Calculated properties

Crystal & System & Functional & Remark & ⁶⁹Ga Fermi-contact hyperfine constant [MHz] & Smallest-magnitude principal component of the ⁶⁹Ga HFC tensor [MHz] & Intermediate-magnitude ⁶⁹Ga A-tensor principal component [MHz] & Principal ⁶⁹Ga hyperfine coupling constant of largest magnitude [MHz] \\
\hline
amorphous In-Ga-Zn oxide (In:Ga:Zn = 1:3:2) & Ga atom (neighbours O at 1.81, 1.85 and 1.85 Å; nearest metal In at 2.83 Å; 2.79 Å from the defect) with the most spin in its sphere at an O vacancy holding one H (charge 0; as H on metal; the missing O was bonded to 2 Ga and 1 Zn; nearest metals Ga at 1.7 Å, Zn at 2.0 Å, Ga at 2.8 Å, Ga at 3.3 Å and Ga at 3.3 Å) & LAK on r2SCAN geometries & not checked against measurements; a learned potential made the glass; it may ionize in a larger cell; the isotropic part lacks core polarization; this form is never the stable one in HSE06 & 2006 & 1937 & 1940 & 2143 \\
amorphous-phase Ga$_2$O$_3$ & Ga atom (neighbours O at 1.86, 1.88, 1.88 and 1.90 Å; nearest metal Ga at 2.89 Å; 4.12 Å from the defect) at an O vacancy holding one H (charge 0; as H on metal; the missing O was bonded to 2 Ga; nearest metals Ga at 1.2 Å, Ga at 2.2 Å, Ga at 3.2 Å, Ga at 3.5 Å and Ga at 3.5 Å) & LAK on r2SCAN geometries & not checked against measurements; a learned potential made the glass; the isotropic part lacks core polarization; this form is never the stable one in HSE06 & 89.0 & 86.0 & 86.0 & 95.0 \\
amorphous In-Ga oxide (In:Ga = 1:5) & Ga atom (neighbours O at 1.86, 1.88, 1.94, 1.97 and 2.25 Å; nearest metal Ga at 3.02 Å; 4.72 Å from the defect) at an O vacancy (charge +1; the missing O was bonded to 1 In and 2 Ga; nearest metals Ga at 1.7 Å, In at 1.9 Å, Ga at 2.3 Å, Ga at 3.2 Å and Ga at 3.4 Å) & LAK on r2SCAN geometries & not checked against measurements; a learned potential made the glass; the isotropic part lacks core polarization; this form is never the stable one in HSE06 & 61.9 & 59.4 & 59.7 & 66.7 \\
amorphous InGaZnO$_4$ with a low mass density of 5.53 g cm⁻³ & Ga atom (neighbours O at 1.80, 1.81 and 1.85 Å; nearest metal In at 2.99 Å; 2.04 Å from the defect) at an O vacancy (charge +1; the missing O was bonded to 3 In and 1 Ga; nearest metals In at 1.8 Å, Ga at 2.0 Å, In at 2.5 Å, In at 2.6 Å and Zn at 3.2 Å) & HSE06 on r2SCAN geometries & not checked against measurements; a learned potential made the glass; this method's Ga and In couplings were 30 to 70% too small in two measured radicals; the isotropic part lacks core polarization; this form is never the stable one in HSE06 & 593 & 547 & 551 & 682 \\